Task: estimate the r2SCAN result for an O atom (bonded to 1 In, 2 Ga and 1 Zn; 3.04 Å from the defect) at an O vacancy holding one H (charge +1; as H on metal; the missing O was bonded to 1 In, 1 Ga and 2 Zn; nearest metals Zn at 1.9 Å, Zn at 2.0 Å, Ga at 2.1 Å, In at 2.4 Å and In at 3.3 Å) in amorphous 2:3:1 indium-gallium-zinc oxide (remark: not checked against measurements; a learned potential made the glass; without the cell's charged background, about 0.2 eV higher per unit of positive charge; with the core hole its sign may differ).
Answer: initial-state O 1s core-level binding energy shift relative to the O average in the defect-free film 0.74 eV and initial-state O 1s core-level binding energy shift relative to the same atom in the defect-free structure 0.07 eV

Task: estimate the r2SCAN result for an O atom (bonded to 3 Ga; 2.58 Å from the defect) at an O vacancy holding two H (charge 0; as two H on metals; the missing O was bonded to 3 Ga; nearest metals Ga at 1.6 Å, Ga at 2.0 Å, Ga at 2.1 Å, Ga at 3.0 Å and Ga at 3.6 Å) in amorphous Ga2O3 (remark: not checked against measurements; a learned potential made the glass; with the core hole its sign may differ).
Answer: initial-state O 1s core-level binding energy shift relative to the O average in the defect-free film 0.08 eV and initial-state O 1s core-level binding energy shift relative to the same atom in the defect-free structure 0.03 eV